Compound; Space group; Case; Theory; HSE06+SOC band gap of the bands used [eV]
CuZnAuSiTe4; I-4; temperature: 600, bands: hse06, carriers: holes, doping: 19; r²SCAN's bands fitted to HSE06's (with spin-orbit coupling); 1.00
marcasite-type RuAs₂; Pnnm; -; r²SCAN's bands fitted to HSE06's (with spin-orbit coupling); 0.97
yttrium gold antimonide Y₃Au₃Sb₄; I4̄3d; temperature: 300, bands: hse06, carriers: electrons, doping: 19; r²SCAN's bands fitted to HSE06's (with spin-orbit coupling); 0.86
copper magnesium oxide Cu₂MgO₄; I4₁/amd; -; r²SCAN's bands fitted to HSE06's (with spin-orbit coupling); 2.42
KBaYMoO₆; F4̄3m; temperature: 900, bands: hse06, carriers: electrons, doping: 19; r²SCAN's bands fitted to HSE06's (with spin-orbit coupling); 3.16
stannite Cu₂HgSiTe₄; -; temperature: 600, bands: hse06, carriers: electrons, doping: 19; r²SCAN's bands fitted to HSE06's (with spin-orbit coupling); 0.68
Ba₂PI; R3̄m; temperature: 300, bands: hse06, carriers: holes, doping: 19; r²SCAN's bands fitted to HSE06's (with spin-orbit coupling); 1.88
ordered Mg₀.₅Cd₀.₅Se₂; R3̄; temperature: 600, bands: hse06, carriers: holes, doping: 19; r²SCAN's bands fitted to HSE06's (with spin-orbit coupling); 1.96
MgPo; F4̄3m; -; r²SCAN's bands fitted to HSE06's (with spin-orbit coupling); 1.08
zinc antimonide ZnSb₂; Pna2₁; -; r²SCAN's bands fitted to HSE06's (with spin-orbit coupling); 1.15
ordered Hg₀.₁₂₅Cd₀.₈₇₅S₂; R3̄; temperature: 900, bands: hse06, carriers: electrons, doping: 19; r²SCAN's bands fitted to HSE06's (with spin-orbit coupling); 1.86
magnesium cadmium zinc antimonide MgCd₂ZnSb₄; Pc; temperature: 600, bands: hse06, carriers: holes, doping: 19; r²SCAN's bands fitted to HSE06's (with spin-orbit coupling); 0.67
Se₈S; C2; -; r²SCAN's bands fitted to HSE06's (with spin-orbit coupling); 1.50
Bi3SbS6; R-3m; temperature: 900, bands: hse06, carriers: holes, doping: 19; r²SCAN's bands fitted to HSE06's (with spin-orbit coupling); 0.43
NbCoSn; F-43m; temperature: 300, bands: hse06, carriers: holes, doping: 19; r²SCAN's bands fitted to HSE06's (with spin-orbit coupling); 1.41
GeSiBr; P-3m1; temperature: 300, bands: hse06, carriers: electrons, doping: 19; r²SCAN's bands fitted to HSE06's (with spin-orbit coupling); 1.19
ThSnNSeI; Pmmn; temperature: 600, bands: hse06, carriers: holes, doping: 19; r²SCAN's bands fitted to HSE06's (with spin-orbit coupling); 1.23
full-Heusler Fe₂TaAl; Fm3̄m; temperature: 300, bands: hse06, carriers: electrons, doping: 19; r²SCAN's bands fitted to HSE06's (with spin-orbit coupling); 1.57
cesium sodium gallium antimonide CsNaGa₂Sb₈; Pmn2₁; temperature: 600, bands: hse06, carriers: electrons, doping: 19; r²SCAN's bands fitted to HSE06's (with spin-orbit coupling); 0.74
In4Se3; Pnnm; temperature: 600, bands: hse06, carriers: holes, doping: 19; r²SCAN's bands fitted to HSE06's (with spin-orbit coupling); 0.69
MgAs₂Te₂Se₂; R3̄m; temperature: 300, bands: hse06, carriers: electrons, doping: 19; r²SCAN's bands fitted to HSE06's (with spin-orbit coupling); 1.00
Ag₂HgSiTe₄; I4̄; temperature: 300, bands: hse06, carriers: electrons, doping: 19; r²SCAN's bands fitted to HSE06's (with spin-orbit coupling); 0.88
Ag₂Ga₂TeS₃; C2; -; r²SCAN's bands fitted to HSE06's (with spin-orbit coupling); 1.85
beta′-MoO3; P21/c; temperature: 900, bands: hse06, carriers: electrons, doping: 19; r²SCAN's bands fitted to HSE06's (with spin-orbit coupling); 2.83
barium telluride BaTe₃; P4̄2₁m; temperature: 600, bands: hse06, carriers: holes, doping: 19; r²SCAN's bands fitted to HSE06's (with spin-orbit coupling); 1.38
cesium copper oxide CsCuO; Cmcm; temperature: 900, bands: hse06, carriers: electrons, doping: 19; r²SCAN's bands fitted to HSE06's (with spin-orbit coupling); 2.25
Sr-Mg-Bi compound Sr₂MgBi₂; Cmc2₁; temperature: 600, bands: hse06, carriers: holes, doping: 19; r²SCAN's bands fitted to HSE06's (with spin-orbit coupling); 0.47
Pt₄Ge₃Sb₂Te₃; R3; temperature: 300, bands: hse06, carriers: holes, doping: 19; r²SCAN's bands fitted to HSE06's (with spin-orbit coupling); 0.40
LiZr₂Rh₂CuPbSn; R3m; temperature: 600, bands: hse06, carriers: holes, doping: 19; r²SCAN's bands fitted to HSE06's (with spin-orbit coupling); 0.67
full-Heusler Sr₂AuBi; -; temperature: 600, bands: hse06, carriers: electrons, doping: 19; r²SCAN's bands fitted to HSE06's (with spin-orbit coupling); 0.39
Be3As2; Ia-3; temperature: 900, bands: hse06, carriers: holes, doping: 19; r²SCAN's bands fitted to HSE06's (with spin-orbit coupling); 1.15
barium selenide BaSe₂; C2/c; temperature: 600, bands: hse06, carriers: electrons, doping: 19; r²SCAN's bands fitted to HSE06's (with spin-orbit coupling); 1.56